First-principles data

We ran HSE06 on a (100) slab of TaWAu in #129 (8.2 Å film) (remark: doubtful: it includes the strain energy of another functional's geometry) and found that its surface energy is 2.67 J/m^2.

When the (100) surface of Al2PAs in Pmn21 (9.8 Å film) is calculated with HSE06, the surface energy is 0.80 J/m^2.

When a (110) slab of Pd2Au8Ag in #12 (7.8 Å film) is calculated with PBEsol, the surface energy is 1.43 J/m^2.

When a (010) slab of ZrMoSi in #62 (5.2 Å film) is calculated with PET-OMat-S (machine-learned potential), the surface energy is 2.43 J/m^2.

We ran HSE06 on the (100) surface of Si4CGe3 in I-42m (13.1 Å film) (remark: doubtful: it includes the strain energy of another functional's geometry) and found that its surface energy is 1.52 J/m^2.

We ran PBEsol on the (101) surface of LaZnPO in P4/nmm (7.3 Å film) and found that its surface energy is 0.88 J/m^2.

We ran PBEsol on a (010) slab of PtAg in #59 (9.4 Å film) (remark: doubtful: the cells may differ in a second way, such as a distortion that only some of them made, so their differences needn't come from the stated change) and found that its surface energy is 1.25 J/m^2.

We ran MACE-MPA-0 (machine-learned potential) on a (010) slab of HfCrSi in #62 (3.4 Å film) and found that its surface energy is 2.31 J/m^2.

We ran HSE12 on the (100) surface of CaZnGa3 in I-4m2 (8.3 Å film) (remark: doubtful: it includes the strain energy of another functional's geometry) and found that its surface energy is 0.94 J/m^2.

We ran r²SCAN on a (110) slab of Li2CaGe in #225 (9.3 Å film) and found that its surface energy is 0.75 J/m^2.

We ran r2SCAN+SOC on a (10-11) slab of Pd2CuIn4 in #166 (7.3 Å film) (remark: doubtful: it includes the strain energy of another functional's geometry) and found that its surface energy is 0.75 J/m^2.

We ran LDA on the (100) surface of SnHgS2 in P-1 (11.2 Å film) (remark: doubtful: it includes the strain energy of another functional's geometry) and found that its surface energy is 0.37 J/m^2.